Calculated properties

| Compound | System | Theory | Remark | Result |
|---|---|---|---|---|
| clean, symmetrically dimerized (2×1) diamond(100) surface | C atom (in C5H7O2; bonded to 2 O and 2 C) of reacted acetylacetone (enol) (split into C5H7O2 (on C) and H (on C)), θ = 0.99 nm⁻² | PBEsol ΔSCF on r²SCAN+rVV10 geometries | other products may be lower | EB(C 1s) (adsorbate-free surface E_vac = 0, calibrated to one experimental line) 293.17 eV; C 1s BE shift from the substrate signal 2.11 eV |
| amorphous In3GaZn2O8 capped with amorphous HfO2 | O atom (bonded to 4 Hf at 2.21 to 2.32 Å; 2.9 Å from the defect's centre; 3.2 Å into the amorphous HfO2 from the interface) at an O vacancy (charge +2; 0.4 Å into the amorphous HfO2 from the interface) in a stack | PBEsol ΔSCF on HSE06 geometries | atoms' shifts narrowly missed their lab check; one small model of the interface; includes a wider rearrangement of the stack; atoms move off their sites | EB − ⟨EB⟩ for O 1s (average taken inside the amorphous HfO2 without the defect) 0.22 eV; initial-state contribution to the O 1s core-level shift relative to the mean line position inside defect-free amorphous HfO2 0.39 eV; O 1s final-state shift, referenced to the mean peak position in the interior of the pristine amorphous HfO2 -0.17 eV |
| F on O's site in amorphous In-Ga-Zn oxide (In:Ga:Zn = 3:1:1) | at an O site originally bonded to In at 2.06 Å, In at 2.06 Å, In at 2.17 Å | HSE06 (relaxed in HSE06) | a learned potential made the glass; not checked against measurements; one site in one model; it settled at another place or with other bonds; includes a lasting rearrangement of the glass | Fermi level, counted upwards from the conduction band minimum, at which the ion takes two electrons and parts into a neutral O vacancy and a distant ion (charge +1) 0.55 eV |
| lone Co atom adsorbed on Cu(110) with both in-plane lattice constants expanded by 1.5% | - | transition-state theory on RPBE with r²SCAN+rVV10's prefactor | not checked against measurements; the adatom is metastable, as it's lower once it enters or rearranges the surface | hopping rate per path in the second easiest direction at 25 °C 9.4e-10 s⁻¹; hopping rate per path in the second easiest direction at 100 °C 2e-05 s⁻¹; hopping rate per path in the second easiest direction at 250 °C 1.8 s⁻¹; hopping rate per path in the second easiest direction at 400 °C 980 s⁻¹ |